| crystal | system | method | remark | N_contacts/A for Hf(film)–Ti(electrode) [per nm²] | minimum distance between Hf in the film and Ti in the electrode [Å] | average Hf(film)–Ti(electrode) contact distance [Å] |
|---|---|---|---|---|---|---|
| short-circuited TiB2(0001)/Hf0.5Zr0.5O2(001)/TiB2(0001) capacitor with a polar Pca2_1 film and Ti-terminated electrodes | 8 cation planes thick, ordered alloy, AlB2-type TiB2 strained to fit the film, abrupt single-domain model, polarization counted from cubic fluorite, at the interface that the polarization points away from | r2SCAN+rVV10 | not checked against measurements | 11.4 | 3.01 | 3.38 |
| short-circuited TiN(111)/Hf0.5Zr0.5O2(001)/TiN(111) capacitor with a polar Pca2_1 film and Ti-terminated electrodes | 8 cation planes thick, ordered alloy, rock-salt TiN strained to fit the film, abrupt single-domain model, polarization counted from cubic fluorite, with 1/6 O added for each outermost cation at its top interface, polarized away from the top interface, at the interface that the polarization points away from | r2SCAN+rVV10 | not checked against measurements; the film became distorted at an interface | 12.6 | 2.94 | 3.42 |